RbVO2(SO4) (P2_12_12_1) / r2SCAN meta-GGA / bulk over shear modulus: 2.53 / longitudinal sound speed: 3.58 km/s / transverse sound speed: 1.82 km/s / mean sound speed: 2.04 km/s / Debye temperature: 246 K / minimum lattice thermal conductivity: 0.66 W/(m K)
Sc2FeCo5B2 (P4/mbm) / r2SCAN meta-GGA (remark: metallic, and in good metals electrons carry most of the heat) / bulk over shear modulus: 1.54 / longitudinal sound speed: 7.17 km/s / transverse sound speed: 4.23 km/s / mean sound speed: 4.69 km/s / Debye temperature: 626 K / minimum lattice thermal conductivity: 1.8 W/(m K)
Sr2RhCu2 (Immm) / r2SCAN meta-GGA (remark: metallic, and in good metals electrons carry most of the heat) / bulk over shear modulus: 2.34 / longitudinal sound speed: 3.76 km/s / transverse sound speed: 1.96 km/s / mean sound speed: 2.20 km/s / Debye temperature: 233 K / minimum lattice thermal conductivity: 0.54 W/(m K)
Mg5AgIn4 (P4/mmm) / r2SCAN meta-GGA (remark: metallic, and in good metals electrons carry most of the heat) / bulk over shear modulus: 4.53 / longitudinal sound speed: 3.49 km/s / transverse sound speed: 1.44 km/s / mean sound speed: 1.63 km/s / Debye temperature: 174 K / minimum lattice thermal conductivity: 0.45 W/(m K)
C11H10CdN2O5 (P-1) / r2SCAN+rVV10 / bulk over shear modulus: 2.43 / longitudinal sound speed: 3.68 km/s / transverse sound speed: 1.90 km/s / mean sound speed: 2.13 km/s / Debye temperature: 297 K / minimum lattice thermal conductivity: 0.92 W/(m K)
Zr2BiAs (P6_3/mmc) / r2SCAN meta-GGA (remark: metallic, and in good metals electrons carry most of the heat) / bulk over shear modulus: 1.79 / longitudinal sound speed: 4.72 km/s / transverse sound speed: 2.67 km/s / mean sound speed: 2.97 km/s / Debye temperature: 310 K / minimum lattice thermal conductivity: 0.69 W/(m K)
Ba3Pd4Al2 (C2/m) / r2SCAN meta-GGA (remark: metallic, and in good metals electrons carry most of the heat) / bulk over shear modulus: 2.81 / longitudinal sound speed: 3.23 km/s / transverse sound speed: 1.59 km/s / mean sound speed: 1.78 km/s / Debye temperature: 179 K / minimum lattice thermal conductivity: 0.41 W/(m K)
La3Pt2AuIn3 (P-62m) / r2SCAN meta-GGA (remark: metallic, and in good metals electrons carry most of the heat) / bulk over shear modulus: 2.54 / longitudinal sound speed: 3.64 km/s / transverse sound speed: 1.85 km/s / mean sound speed: 2.07 km/s / Debye temperature: 213 K / minimum lattice thermal conductivity: 0.48 W/(m K)
GaZr5S8 (C2/m) / r2SCAN meta-GGA (remark: metallic, and in good metals electrons carry most of the heat) / bulk over shear modulus: 1.86 / longitudinal sound speed: 4.67 km/s / transverse sound speed: 2.61 km/s / mean sound speed: 2.91 km/s / Debye temperature: 309 K / minimum lattice thermal conductivity: 0.70 W/(m K)
SbO2F (Pnna) / r2SCAN meta-GGA / bulk over shear modulus: 2.15 / longitudinal sound speed: 4.43 km/s / transverse sound speed: 2.37 km/s / mean sound speed: 2.65 km/s / Debye temperature: 327 K / minimum lattice thermal conductivity: 0.88 W/(m K)
skutterudite Sn3Ir2Te3 (R-3) / r2SCAN+rVV10 / bulk over shear modulus: 1.66 / longitudinal sound speed: 4.40 km/s / transverse sound speed: 2.55 km/s / mean sound speed: 2.83 km/s / Debye temperature: 285 K / minimum lattice thermal conductivity: 0.61 W/(m K)
C15H15FN2OS (Cc) / r2SCAN+rVV10 / bulk over shear modulus: 2.69 / longitudinal sound speed: 3.52 km/s / transverse sound speed: 1.76 km/s / mean sound speed: 1.97 km/s / Debye temperature: 282 K / minimum lattice thermal conductivity: 0.90 W/(m K)
La2Zn5Pb (Cmcm) / r2SCAN meta-GGA (remark: metallic, and in good metals electrons carry most of the heat) / bulk over shear modulus: 1.64 / longitudinal sound speed: 4.02 km/s / transverse sound speed: 2.33 km/s / mean sound speed: 2.59 km/s / Debye temperature: 275 K / minimum lattice thermal conductivity: 0.62 W/(m K)
ScCu4Au (F-43m) / r2SCAN meta-GGA (remark: metallic, and in good metals electrons carry most of the heat) / bulk over shear modulus: 2.65 / longitudinal sound speed: 4.68 km/s / transverse sound speed: 2.34 km/s / mean sound speed: 2.63 km/s / Debye temperature: 327 K / minimum lattice thermal conductivity: 0.91 W/(m K)
AgPO3 (P21/c) / r2SCAN meta-GGA / bulk over shear modulus: 1.66 / longitudinal sound speed: 3.06 km/s / transverse sound speed: 1.77 km/s / mean sound speed: 1.96 km/s / Debye temperature: 247 K / minimum lattice thermal conductivity: 0.66 W/(m K)
YSc3Ir4 (P4/mmm) / r2SCAN meta-GGA (remark: metallic, and in good metals electrons carry most of the heat) / bulk over shear modulus: 2.79 / longitudinal sound speed: 4.58 km/s / transverse sound speed: 2.26 km/s / mean sound speed: 2.53 km/s / Debye temperature: 291 K / minimum lattice thermal conductivity: 0.75 W/(m K)
CuFeF6 (R-3) / r2SCAN+U / bulk over shear modulus: 0.81 / longitudinal sound speed: 4.71 km/s / transverse sound speed: 3.22 km/s / mean sound speed: 3.51 km/s / Debye temperature: 457 K / minimum lattice thermal conductivity: 1.2 W/(m K)
Sr6Te5 (C2/m) / r2SCAN+rVV10 / bulk over shear modulus: 1.56 / longitudinal sound speed: 3.59 km/s / transverse sound speed: 2.11 km/s / mean sound speed: 2.34 km/s / Debye temperature: 205 K / minimum lattice thermal conductivity: 0.37 W/(m K)
La6Mg23Ir (Fm-3m) / r2SCAN meta-GGA (remark: metallic, and in good metals electrons carry most of the heat) / bulk over shear modulus: 1.87 / longitudinal sound speed: 4.48 km/s / transverse sound speed: 2.50 km/s / mean sound speed: 2.78 km/s / Debye temperature: 279 K / minimum lattice thermal conductivity: 0.60 W/(m K)
ScZrIrPt (F-43m) / r2SCAN meta-GGA (remark: metallic, and in good metals electrons carry most of the heat) / bulk over shear modulus: 5.42 / longitudinal sound speed: 4.21 km/s / transverse sound speed: 1.62 km/s / mean sound speed: 1.84 km/s / Debye temperature: 209 K / minimum lattice thermal conductivity: 0.61 W/(m K)
Zr6GaP2 (P-62m) / r2SCAN meta-GGA (remark: metallic, and in good metals electrons carry most of the heat) / bulk over shear modulus: 1.78 / longitudinal sound speed: 6.01 km/s / transverse sound speed: 3.41 km/s / mean sound speed: 3.79 km/s / Debye temperature: 420 K / minimum lattice thermal conductivity: 0.99 W/(m K)
YMg3In2 (C2/m) / r2SCAN meta-GGA (remark: metallic, and in good metals electrons carry most of the heat) / bulk over shear modulus: 1.69 / longitudinal sound speed: 4.43 km/s / transverse sound speed: 2.55 km/s / mean sound speed: 2.83 km/s / Debye temperature: 292 K / minimum lattice thermal conductivity: 0.64 W/(m K)
Cu13CrGe3S16 (P-43n) / r2SCAN meta-GGA (remark: metallic, and in good metals electrons carry most of the heat) / bulk over shear modulus: 2.30 / longitudinal sound speed: 5.35 km/s / transverse sound speed: 2.81 km/s / mean sound speed: 3.14 km/s / Debye temperature: 360 K / minimum lattice thermal conductivity: 0.90 W/(m K)
Cu4Zn5Ga (C2/m) / r2SCAN meta-GGA (remark: metallic, and in good metals electrons carry most of the heat) / bulk over shear modulus: 2.96 / longitudinal sound speed: 4.53 km/s / transverse sound speed: 2.18 km/s / mean sound speed: 2.46 km/s / Debye temperature: 305 K / minimum lattice thermal conductivity: 0.86 W/(m K)